Computed values

reaction Rh(CH2CHCHCH2)(Cp)* + O* → Rh(CH2CHCCH2)(Cp)* + OH* on Rh(111) precovered with 10.2 O per nm², surface cell area 1.57 nm²
functional: harmonic transition-state theory on RPBE//rev-vdW-DF2
remark: an adsorbate's ring lies on the surface, and has nearly left its metal; the barrier may be too high, as the path starts above the reactants' lowest state; may be too fast, as any rise to the separated fragments isn't counted
log10(kf/s⁻¹) at 200 °C, per site at unit coverages: 9.2
log10(kf/s⁻¹) at 300 °C, per site at unit coverages: 10.1
log10(kf/s⁻¹) at 400 °C, per site at unit coverages: 10.7

the reaction Hf(MeCp)2* → Hf(cyclo[C(CH2)CHCHCHCH])(MeCp)* + H* on Si-terminated HfSi(210) (axes b < c < a)
functional: harmonic transition-state theory on r2SCAN+rVV10//rev-vdW-DF2
remark: the same calculation in rev-vdW-DF2 missed its lab check on barriers; the barrier may be too low, as DFT didn't follow the whole path
log10(kf/s⁻¹) at 200 °C: 2.8
log10(kf/s⁻¹) at 300 °C: 4.5
log10(kf/s⁻¹) at 400 °C: 5.8

reaction Ni(EtCp)2* → Ni(EtCp)* + (EtCp)* on Ni/Si-terminated NiSi(111) precovered with 1.3 (EtCp) per nm², surface cell area 1.54 nm²
functional: harmonic transition-state theory on optB88-vdW//rev-vdW-DF2
remark: the same calculation in rev-vdW-DF2 missed its lab check on clean surfaces' barriers; DFT didn't follow the whole path
log10(kf/s⁻¹) at 200 °C: -0.7
log10(kf/s⁻¹) at 300 °C: 1.7
log10(kf/s⁻¹) at 400 °C: 3.3
log10 of the backward rate constant in site⁻¹ s⁻¹ at 300 °C and unit coverages: -18.5

dissociation of adsorbed CH3CH2I into adsorbed CH2CH2I and H on Br-precovered Mo(110) (5.3 Br atoms per nm²), surface cell area 1.12 nm²
functional: harmonic transition-state theory on RPBE//rev-vdW-DF2
remark: the layer rearranges into a higher form than its reference, and a lower one may exist; the saddle is mainly another motion than the bond's breaking; further bonds break past the saddle; the reactant is unbound in this method, so this means little
log10(kf/s⁻¹) at 200 °C: 6.8
log10(kf/s⁻¹) at 300 °C: 7.7
log10(kf/s⁻¹) at 400 °C: 8.4

CH3NC(CH2)N(ads) → CH2CN(ads) + CH3N(ads) on NiAl(100) with Al termination
functional: harmonic transition-state theory on r2SCAN+rVV10//rev-vdW-DF2
remark: the same calculation in rev-vdW-DF2 missed its lab check on barriers
log10(kf/s⁻¹) at 200 °C: 0.7
log10(kf/s⁻¹) at 300 °C: 3.0
log10(kf/s⁻¹) at 400 °C: 4.6
log10 of the backward rate constant in site⁻¹ s⁻¹ at 300 °C and unit coverages: 5.4

the reaction CCCHC(CF)O* → CCCHC(C)O* + F* on Al/Cu-terminated θ-CuAl2(101)
functional: harmonic transition-state theory on r2SCAN+rVV10//rev-vdW-DF2
remark: the same calculation in rev-vdW-DF2 missed its lab check on barriers; the surface itself rearranges
log10(kf/s⁻¹) at 200 °C: 4.0
log10(kf/s⁻¹) at 300 °C: 5.5
log10(kf/s⁻¹) at 400 °C: 6.5
log10 of the backward rate constant in site⁻¹ s⁻¹ at 300 °C and unit coverages: -13.5

*Mo(NH3)P(PF3) → *MoP(PF3) + *NH3 on β-Mo2N(001) (Mo/N-terminated)
functional: harmonic transition-state theory on rev-vdW-DF2
remark: this method missed its lab check on barriers
log10(kf/s⁻¹) at 200 °C: 6.4
log10(kf/s⁻¹) at 300 °C: 7.7
log10(kf/s⁻¹) at 400 °C: 8.6

the reaction Ir(acac)(CO)2* → Ir(CH3C(O)CC(CH3)O)(CO)2* + H* on Ir(211) precovered with 5.5 H per nm², 1.82 nm² cell, acac: acetylacetonate
functional: harmonic transition-state theory on r2SCAN+rVV10//rev-vdW-DF2
remark: the same calculation in rev-vdW-DF2 missed its lab check on clean surfaces' barriers; an adsorbed state may be short-lived; the barrier may be far too high, as the path may not begin at the reactant's lowest pose; may be too fast, as any rise to the separated fragments isn't counted
log10(kf/s⁻¹) at 200 °C: 6.9
log10(kf/s⁻¹) at 300 °C: 8.1
log10(kf/s⁻¹) at 400 °C: 9.0

the reaction Ru(EtCp)* + H* → Ru* + EtCpH* on Ru(10-15), EtCpH: 1-ethylcyclopentadiene
functional: harmonic transition-state theory on optB88-vdW//rev-vdW-DF2
remark: the same calculation in rev-vdW-DF2 missed its lab check on barriers; an adsorbate's ring lies on the surface, and has nearly left its metal; the saddle is only one stage's, and another may be higher; DFT didn't follow the whole path
log10(kf/s⁻¹) at 200 °C, per site at unit coverages: -4.5
log10(kf/s⁻¹) at 300 °C, per site at unit coverages: -1.3
log10(kf/s⁻¹) at 400 °C, per site at unit coverages: 1.0

splitting of chemisorbed MoOBr into adsorbed MoO and a bromine adatom on Si-terminated Mo5Si3(110)
functional: harmonic transition-state theory on rev-vdW-DF2
remark: this method missed its lab check on barriers; the barrier may be too low, as DFT didn't follow the whole path
log10(kf/s⁻¹) at 200 °C: 0.5
log10(kf/s⁻¹) at 300 °C: 2.8
log10(kf/s⁻¹) at 400 °C: 4.3
log10 of the backward rate constant in site⁻¹ s⁻¹ at 300 °C and unit coverages: 3.9

surface dissociation step Si2Cl6(ad) → 2 SiCl3(ad) on CoSi2(110), Co/Si termination
functional: harmonic transition-state theory on r2SCAN+rVV10//rev-vdW-DF2
remark: the same calculation in rev-vdW-DF2 missed its lab check on barriers; DFT didn't follow the whole path
log10(kf/s⁻¹) at 200 °C: 7.5
log10(kf/s⁻¹) at 300 °C: 8.3
log10(kf/s⁻¹) at 400 °C: 8.8
log10 of the backward rate constant in site⁻¹ s⁻¹ at 300 °C and unit coverages: -7.4
log10 of the reactive sticking coefficient at 300 °C: -3.2

the reaction CCCHCC* → CCHCC* + C* on Al/Ru-terminated RuAl(110)
functional: harmonic transition-state theory on RPBE//rev-vdW-DF2
log10(kf/s⁻¹) at 200 °C: -3.8
log10(kf/s⁻¹) at 300 °C: -0.9
log10(kf/s⁻¹) at 400 °C: 1.3
log10 of the backward rate constant in site⁻¹ s⁻¹ at 300 °C and unit coverages: -5.1

AlCl2I* → AlClI* + Cl* over the clean Al-terminated D023-ZrAl3(110) surface
functional: harmonic transition-state theory on rev-vdW-DF2
remark: this method missed its lab check on barriers
log10(kf/s⁻¹) at 200 °C: 11.7
log10(kf/s⁻¹) at 300 °C: 11.9
log10(kf/s⁻¹) at 400 °C: 12.0
log10 of the backward rate constant in site⁻¹ s⁻¹ at 300 °C and unit coverages: 11.0
log10 of the reactive sticking coefficient at 300 °C: 0.0

bond scission of adsorbed CH2C(O)CCHCHC that gives CHC(O)CCHCHC* and H* on platinum (111)
functional: harmonic transition-state theory on RPBE//rev-vdW-DF2
log10(kf/s⁻¹) at 200 °C: 7.7
log10(kf/s⁻¹) at 300 °C: 8.7
log10(kf/s⁻¹) at 400 °C: 9.4
log10 of the backward rate constant in site⁻¹ s⁻¹ at 300 °C and unit coverages: 6.6

dissociation of adsorbed HN(CH3)2 to adsorbed N(CH3)2 and H on Sc/Si-terminated ScSi(010) (unit cell with c < a < b)
functional: harmonic transition-state theory on optB88-vdW//rev-vdW-DF2
remark: the same calculation in rev-vdW-DF2 missed its lab check on barriers
log10(kf/s⁻¹) at 200 °C: 4.7
log10(kf/s⁻¹) at 300 °C: 6.1
log10(kf/s⁻¹) at 400 °C: 7.0
log10 of the backward rate constant in site⁻¹ s⁻¹ at 300 °C and unit coverages: 0.7
log10 of the reactive sticking coefficient at 300 °C: -0.3

reaction ZrF* + H* → Zr* + HF* on Si-terminated ZrSi2(021) (axes c < a < b)
functional: harmonic transition-state theory on r2SCAN+rVV10//rev-vdW-DF2
remark: the same calculation in rev-vdW-DF2 missed its lab check on barriers; the saddle is only one stage's, and another may be higher; DFT didn't follow the whole path
log10(kf/s⁻¹) at 200 °C, per site at unit coverages: -16.7
log10(kf/s⁻¹) at 300 °C, per site at unit coverages: -11.4
log10(kf/s⁻¹) at 400 °C, per site at unit coverages: -7.7
log10 of the backward rate constant in site⁻¹ s⁻¹ at 300 °C and unit coverages: 12.0